DFT results

formula	symmetry	case	method	result
cubic InTe (110) surface	Fm-3m	t_film = 20.0 Å	DFT-PBE	mean nearest-neighbour distance 3.064 Å; slab thickness d between the centres of the outermost atoms 17.89 Å; minimum distance between any two atoms 3.012 Å
hexagonal HfS2	P63/mmc	free-standing 2D crystal, 1 ML	PBE+D3(BJ)	mean nearest-neighbour distance 2.560 Å; vertical distance between the top and bottom atoms 3.136 Å; a 3.505 Å
theta-CuAl2 (101) surface	-	t_film = 11.3 Å	DFT-PBEsol	mean nearest-neighbour distance 2.490 Å; slab thickness d between the centres of the outermost atoms 9.989 Å; minimum distance between any two atoms 2.407 Å
AuCu3-type Ga3Lu (111) surface	-	t_film = 4.9 Å	DFT-PBE	mean nearest-neighbour distance 2.723 Å; slab thickness d between the centres of the outermost atoms 2.625 Å; minimum distance between any two atoms 2.677 Å
trigonal NiCo2Si6 (11-20) surface	P-3m1	t_film = 3.8 Å	DFT-PBEsol	mean nearest-neighbour distance 2.274 Å; slab thickness d between the centres of the outermost atoms 2.085 Å; minimum distance between any two atoms 2.255 Å
Nb2CSb MAX phase (11-20) surface	-	t_film = 5.0 Å	DFT (r2SCAN)	mean nearest-neighbour distance 2.302 Å; slab thickness d between the centres of the outermost atoms 4.138 Å; minimum distance between any two atoms 2.089 Å
orthorhombic MoTiSi2 (100) surface	Imm2	t_film = 4.6 Å	DFT-PBEsol	mean nearest-neighbour distance 2.505 Å; slab thickness d between the centres of the outermost atoms 3.045 Å; minimum distance between any two atoms 2.468 Å
orthorhombic PtCoFe (100) surface	Imm2	t_film = 5.3 Å	DFT-PBEsol	mean nearest-neighbour distance 2.440 Å; slab thickness d between the centres of the outermost atoms 3.813 Å; minimum distance between any two atoms 2.398 Å